Ruddlesden-Popper Sr2CoO4 by r2SCAN+DMFT at 600 K with no U on the anions → weight of the conductivity under 0.5 eV by DMFT, as a share of the bands' 84 %, daylight transmittance of a 10 nm film by DMFT 74.2 %, solar absorptance of a metal's flat surface by DMFT 68 %, absorption coefficient at 633 nm by DMFT 23.1 per μm, reflectance at 633 nm by DMFT 28 %, paramagnet's gap in DMFT's optics 0.0 eV
Ti6CN3 (P21/m, monoclinic) by r2SCAN+DMFT at 600 K with no U on the anions → weight of the conductivity under 0.5 eV by DMFT, as a share of the bands' 98 %, daylight transmittance of a metal's 10 nm film by DMFT 27 %, solar absorptance of a flat surface by DMFT 45.7 %, absorption coefficient at 5000 nm by DMFT 22.2 per μm, reflectance at 5000 nm by DMFT 80 %, paramagnet's gap in DMFT's optics 0.0 eV
ScVO3 (Pnma) by r2SCAN+DMFT at 600 K with no U on the anions (remark: as a metal, which may be false) → weight of the conductivity under 0.5 eV by DMFT, as a share of the bands' 4 %, daylight transmittance of a metal's 10 nm film by DMFT 85 %, solar absorptance of a metal's flat surface by DMFT 83 %, absorption coefficient at 633 nm by DMFT 4.5 per μm, reflectance at 633 nm by DMFT 16 %, gap of the paramagnet in DMFT's optics 0.0 eV
TiO (P-62m, hexagonal) by r2SCAN+DMFT at 600 K with no U on the anions → weight of the conductivity under 0.5 eV by DMFT, as a share of the bands' 82 %, daylight transmittance of a metal's 10 nm film by DMFT 19 %, solar absorptance of a flat surface by DMFT 44.8 %, absorption coefficient at 5000 nm by DMFT 11.0 per μm, reflectance at 5000 nm by DMFT 69 %, paramagnet's gap in DMFT's optics 0.0 eV
ε-Ti2N by r2SCAN+DMFT at 600 K with no U on the anions → weight of the conductivity under 0.5 eV by DMFT, as a share of the bands' 92 %, daylight transmittance of a metal's 10 nm film by DMFT 25 %, solar absorptance of a flat surface by DMFT 46.7 %, absorption coefficient at 5000 nm by DMFT 34.3 per μm, reflectance at 5000 nm by DMFT 90 %, paramagnet's gap in DMFT's optics 0.0 eV
ZnTi4N3 (P63/mmc) by r2SCAN+DMFT at 600 K with no U on the anions → weight of the conductivity under 0.5 eV by DMFT, as a share of the bands' 97 %, daylight transmittance of a metal's 10 nm film by DMFT 30 %, solar absorptance of a flat surface by DMFT 40.2 %, absorption coefficient at 5000 nm by DMFT 28.8 per μm, reflectance at 5000 nm by DMFT 85 %, paramagnet's gap in DMFT's optics 0.0 eV
Hf2Ti2N3 (C2/m, monoclinic) by r2SCAN+DMFT at 600 K with no U on the anions → weight of the conductivity under 0.5 eV by DMFT, as a share of the bands' 101 %, daylight transmittance of a metal's 10 nm film by DMFT 25 %, solar absorptance of a flat surface by DMFT 44.3 %, absorption coefficient at 5000 nm by DMFT 33.5 per μm, reflectance at 5000 nm by DMFT 90 %, paramagnet's gap in DMFT's optics 0.0 eV
LaIr2O6 (P-31m) by r2SCAN+DMFT at 600 K with no U on the anions (remark: as a metal, which may be false) → weight of the conductivity under 0.5 eV by DMFT, as a share of the bands' 95 %, daylight transmittance of a 10 nm film by DMFT 89 %, solar absorptance of a metal's flat surface by DMFT 73 %, absorption coefficient at 633 nm by DMFT 4.7 per μm, reflectance at 633 nm by DMFT 7 %, paramagnet's gap in DMFT's optics 0.0 eV
Ti4PN3 (P63/mmc, hexagonal) by r2SCAN+DMFT at 600 K with no U on the anions → weight of the conductivity under 0.5 eV by DMFT, as a share of the bands' 99 %, daylight transmittance of a metal's 10 nm film by DMFT 36 %, solar absorptance of a flat surface by DMFT 35.1 %, absorption coefficient at 5000 nm by DMFT 28.9 per μm, reflectance at 5000 nm by DMFT 85 %, paramagnet's gap in DMFT's optics 0.0 eV
ScTi4N5 (Immm) by r2SCAN+DMFT at 600 K with no U on the anions → weight of the conductivity under 0.5 eV by DMFT, as a share of the bands' 93 %, daylight transmittance of a metal's 10 nm film by DMFT 74 %, solar absorptance of a flat surface by DMFT 33.5 %, absorption coefficient at 5000 nm by DMFT 58.6 per μm, reflectance at 5000 nm by DMFT 96 %, paramagnet's gap in DMFT's optics 0.0 eV
Li5ReO5 (C2/m, monoclinic) by r2SCAN+DMFT at 600 K with no U on the anions (remark: as a metal, which may be false) → weight of the conductivity under 0.5 eV by DMFT, as a share of the bands' 75 %, daylight transmittance of a 10 nm film by DMFT 94.6 %, solar absorptance of a metal's flat surface by DMFT 72 %, absorption coefficient at 633 nm by DMFT 2.9 per μm, reflectance at 633 nm by DMFT 28 %, paramagnet's gap in DMFT's optics 0.0 eV
HfTi5N6 (C2/m, monoclinic) by r2SCAN+DMFT at 600 K with no U on the anions → weight of the conductivity under 0.5 eV by DMFT, as a share of the bands' 91 %, daylight transmittance of a metal's 10 nm film by DMFT 71 %, solar absorptance of a flat surface by DMFT 26.4 %, absorption coefficient at 5000 nm by DMFT 66.8 per μm, reflectance at 5000 nm by DMFT 96 %, paramagnet's gap in DMFT's optics 0.0 eV
orthorhombic CaVO3 by r2SCAN+DMFT at 600 K with no U on the anions (remark: as a metal, which may be false) → weight of the conductivity under 0.5 eV by DMFT, as a share of the bands' 69 %, daylight transmittance of a metal's 10 nm film by DMFT 91 %, solar absorptance of a metal's flat surface by DMFT 70 %, absorption coefficient at 633 nm by DMFT 4.0 per μm, reflectance at 633 nm by DMFT 7 %, gap of the paramagnet in DMFT's optics 0.0 eV
anti-CdI2-type Ti2O (P-3m1) by r2SCAN+DMFT at 600 K with no U on the anions → weight of the conductivity under 0.5 eV by DMFT, as a share of the bands' 90 %, daylight transmittance of a metal's 10 nm film by DMFT 28 %, solar absorptance of a flat surface by DMFT 45.7 %, absorption coefficient at 5000 nm by DMFT 32.1 per μm, reflectance at 5000 nm by DMFT 91 %, paramagnet's gap in DMFT's optics 0.0 eV
alpha-Sr2VO4 (I4/mmm, tetragonal) by r2SCAN+DMFT at 600 K with no U on the anions → weight of the conductivity under 0.5 eV by DMFT, as a share of the bands' 67 %, daylight transmittance of a 10 nm film by DMFT 91.6 %
HfMoN (P4/nmm) by r2SCAN+DMFT at 600 K with no U on the anions → weight of the conductivity under 0.5 eV by DMFT, as a share of the bands' 97 %, daylight transmittance of a 10 nm film by DMFT 33 %, solar absorptance of a metal's flat surface by DMFT 49 %, absorption coefficient at 633 nm by DMFT 45.5 per μm, reflectance at 633 nm by DMFT 45 %, paramagnet's gap in DMFT's optics 0.0 eV
LiNb8O10 (I41/amd) by r2SCAN+DMFT at 600 K with no U on the anions → weight of the conductivity under 0.5 eV by DMFT, as a share of the bands' 91 %, daylight transmittance of a 10 nm film by DMFT 45.7 %, solar absorptance of a metal's flat surface by DMFT 64 %, absorption coefficient at 633 nm by DMFT 22.4 per μm, reflectance at 633 nm by DMFT 31 %, paramagnet's gap in DMFT's optics 0.0 eV
ScTi2N2 (Immm) by r2SCAN+DMFT at 600 K with no U on the anions → weight of the conductivity under 0.5 eV by DMFT, as a share of the bands' 93 %, daylight transmittance of a 10 nm film by DMFT 32 %, solar absorptance of a metal's flat surface by DMFT 49 %, absorption coefficient at 633 nm by DMFT 47.8 per μm, reflectance at 633 nm by DMFT 44 %, paramagnet's gap in DMFT's optics 0.0 eV
NaTi2O4 (Pnma) by r2SCAN+DMFT at 600 K with no U on the anions → weight of the conductivity under 0.5 eV by DMFT, as a share of the bands' 68 %, daylight transmittance of a metal's 10 nm film by DMFT 93 %, solar absorptance of a flat surface by DMFT 80.4 %, absorption coefficient at 5000 nm by DMFT 16.1 per μm, reflectance at 5000 nm by DMFT 62 %, paramagnet's gap in DMFT's optics 0.0 eV
Ti6N5 (C2/m, monoclinic) by r2SCAN+DMFT at 600 K with no U on the anions → weight of the conductivity under 0.5 eV by DMFT, as a share of the bands' 100 %, daylight transmittance of a metal's 10 nm film by DMFT 31 %, solar absorptance of a flat surface by DMFT 33.3 %, absorption coefficient at 5000 nm by DMFT 30.2 per μm, reflectance at 5000 nm by DMFT 86 %, paramagnet's gap in DMFT's optics 0.0 eV
Ti9O2N4 (P-3c1) by r2SCAN+DMFT at 600 K with no U on the anions → weight of the conductivity under 0.5 eV by DMFT, as a share of the bands' 95 %, daylight transmittance of a metal's 10 nm film by DMFT 26 %, solar absorptance of a flat surface by DMFT 45.4 %, absorption coefficient at 5000 nm by DMFT 26.7 per μm, reflectance at 5000 nm by DMFT 85 %, paramagnet's gap in DMFT's optics 0.0 eV
Ti4ZnN2 (Cmcm, orthorhombic) by r2SCAN+DMFT at 600 K with no U on the anions → weight of the conductivity under 0.5 eV by DMFT, as a share of the bands' 96 %, daylight transmittance of a metal's 10 nm film by DMFT 26 %, solar absorptance of a flat surface by DMFT 45.4 %, absorption coefficient at 5000 nm by DMFT 25.5 per μm, reflectance at 5000 nm by DMFT 83 %, paramagnet's gap in DMFT's optics 0.0 eV
MgTi4N5 (Immm, orthorhombic) by r2SCAN+DMFT at 600 K with no U on the anions → weight of the conductivity under 0.5 eV by DMFT, as a share of the bands' 90 %, daylight transmittance of a metal's 10 nm film by DMFT 74 %, solar absorptance of a flat surface by DMFT 44.6 %, absorption coefficient at 5000 nm by DMFT 47.7 per μm, reflectance at 5000 nm by DMFT 94 %, paramagnet's gap in DMFT's optics 0.0 eV